First-principles data

[HSE06 + SOC] Sb-doped a-Co₀.₅₀Si₀.₅₀/Si contact sample 1 (dopant on Si site 2, layer 1, coordination: 3 Co + 4 Si): E_seg relative to the bulk = -0.68 eV, ΔSBH for electrons = -0.05 eV
[the mean of r2SCAN and BEEF-vdW] oxygen on Hf(0001) at -2% strain: adsorption energy ΔE_O at θ = 1/4 ML = -6.16 eV, energy of adsorption of additional oxygen from 1/4 up to 1/2 monolayer coverage = -5.94 eV, oxygen adsorption energy for the coverage step from 1/2 to 1 ML = -5.19 eV, work function at 1/4 ML relative to the clean surface = -0.27 eV, perpendicular O–substrate stretch at θ = 1/4 ML = 437 cm⁻¹, energy of surface–subsurface layer interchange in the presence of chemisorbed O = 0.00 eV per atom
[r2SCAN (VASP, free layers: 2, k points: 12, layers: 4, spin orbit: True)] oxygen on a monolayer of Ir on Ru on Ir(111) at +3% strain: adsorption energy ΔE_O at θ = 1/4 ML = -1.86 eV, perpendicular O–substrate stretch at θ = 1/4 ML = 425 cm⁻¹
[HSE06] atom of gallium migrating along Si(0)–Si(II)–O at the model A (001) Si–SiO₂ interface (entry 47, 2.36 Å Si–Si bond, 147° Si–O–Si angle): ΔE of the hop = 1.42 eV
[r2SCAN] In-doped a-Ti₀.₅₀(Si,Ge)0.50/Si₀.₅Ge₀.₅ contact (sample 10, dopant on Ge site 3 in plane 3, with 2 Ge and 2 Si neighbors): excess volume introduced by the dopant = 0.401 Å³, energy change remaining after removal of the dopant = -3e-05 eV, magnitude of the residual volume change ΔV_res after dopant removal = 0.24 Å³
[a tunnelling model on HSE06 + SOC] interstitial B in the amorphous film of an a-Ti₀.₅₀(Si,Ge)0.50/Si₀.₅Ge₀.₅ contact (site 3, 3 Ti, 4 Ge and 1 Si neighbors, sample 16): log10 of the specific contact resistance in Ω cm² = -9.15
[a tunnelling model on r2SCAN (our DFT code, unrelaxed)] Ga for Si in plane 2 (site 3, with 2 Ge and 2 Si as neighbours) at a contact of amorphous Ti0.50(Si,Ge)0.50 on Si0.5Ge0.5, wide sample 6: log10 of the specific contact resistance in Ω cm² = -9.27
[r2SCAN (our DFT code, on a learned potential's structure, mesh ang: 32)] Σ27(115) copper grain boundary with sulfur replacing the host atom at the spacious site in a cell enlarged by a factor of 2: E_seg per defect = -0.63 eV, GB energy = 0.49 J/m2
[r2SCAN (VASP)] O_ads on W(110) covered with one monolayer of Mo and then dosed with 13.6 L of O₂ at 350 K: ΔE_ads for the last O atoms to adsorb = -4.20 eV, average adsorption energy E_ads per oxygen adatom = -4.40 eV
[r2SCAN] Ga impurity occupying Si site 5 in layer 1 of an amorphous Ti₀.₅₀Si₀.₅₀ contact to Si (2 Ti and 3 Si neighbors, wide sample 9): excess volume introduced by the dopant = 4.45 Å³, energy change remaining after removal of the dopant = 0.00090 eV, magnitude of the residual volume change ΔV_res after dopant removal = 0.29 Å³
[the mean of r2SCAN and BEEF-vdW] oxygen adsorbed on +3%-strained Os(0001) with a subsurface Ru layer: oxygen adsorption energy for the coverage step from 1/2 to 1 ML = -1.73 eV, energy of surface–subsurface layer interchange in the presence of chemisorbed O = -0.15 eV per atom
[CCSD(T) at the basis limit] GaCl insertion into H₃C-SiH₃: insertion barrier relative to separated reactants = 218.02 kJ/mol, ΔE_rxn = 0.92 kJ/mol, singlet–triplet gap of the inserting species = 354.45 kJ/mol
[kinetic Monte Carlo on r2SCAN (VASP)] oxygen on Ir(111), after 10 L of O2 at 450 K: θO = 0.24 ML
[r2SCAN] Σ9(114) grain boundary in Mo with O at interstitial sites 1 and 3: E_seg per defect = -2.49 eV, GB energy = -1.66 J/m2, GB expansion eGB = 0.758 Å
[r2SCAN] Ru(10-11) GB with C_i at site 1: E_seg per defect = -0.66 eV, GB energy = -0.24 J/m2, GB expansion eGB = 0.464 Å, specific resistance AR = 0.668 fΩ m²
[the mean of r2SCAN and BEEF-vdW] oxygen on +2%-strained Y_ML/Lu(0001): adsorption energy ΔE_O at θ = 1/4 ML = -6.19 eV, energy of surface–subsurface layer interchange in the presence of chemisorbed O = -0.017 eV per atom
[PET-MAD (a learned potential, grain ang: 16, relaxed ang: 11)] Σ13(510) grain boundary in Cu (second structure) with vacancies at both the loose site and the tight site: E_seg per defect = -1.08 eV, GB energy = 1.142 J/m2, GB expansion eGB = 0.188 Å
[LDA (Quantum ESPRESSO, on a learned potential's structure)] Σ = 11 (113) boundary in molybdenum containing one C interstitial at position 1 and a monovacancy at its most spacious atomic site: E_seg per defect = -1.27 eV
[r2SCAN (VASP)] chemisorbed oxygen on Re(0001) with +5% lattice strain: adsorption energy ΔE_O at θ = 1/4 ML = -4.06 eV, energy of adsorption of additional oxygen from 1/4 up to 1/2 monolayer coverage = -3.94 eV, oxygen adsorption energy for the coverage step from 1/2 to 1 ML = -3.45 eV
[r2SCAN] Σ9(221) copper grain boundary with carbon in interstices 1 and 3, oxygen substituted at the spacious site and sulfur substituted at the tight site: E_seg per defect = -0.64 eV, GB energy = -1.26 J/m2, GB expansion eGB = 2.32 Å, specific resistance AR = 1.811 fΩ m²
[a tunnelling model on HSE06 + SOC] Sb for Si in plane 3 (site 1, with 4 Si as neighbours) at a contact of amorphous Ni0.50Si0.50 on Si, sample 3: log10 of the specific contact resistance in Ω cm² = -9.34
[BEEF-vdW (VASP, free layers: 2, k points: 12, layers: 4)] chemisorbed oxygen on W(110) with +2% lattice strain: adsorption energy ΔE_O at θ = 1/4 ML = -4.05 eV, work function at 1/4 ML relative to the clean surface = 0.00 eV
[HSE06 + SOC] Al impurity occupying Si site 3 in layer 2 of an amorphous Ti₀.₅₀(Si,Ge)0.50 contact to Si₀.₅Ge₀.₅ (2 Ge and 2 Si neighbors, wide sample 6): E_seg relative to the bulk = -0.46 eV, ΔSBH for electrons = 0.222 eV
[r2SCAN] P impurity occupying Si site 2 in layer 1 of an amorphous Ti₀.₅₀Si₀.₅₀ contact to Si (1 Ti and 4 Si neighbors, wide sample 9): excess volume introduced by the dopant = -4.70 Å³, energy change remaining after removal of the dopant = 0.00083 eV, magnitude of the residual volume change ΔV_res after dopant removal = 0.16 Å³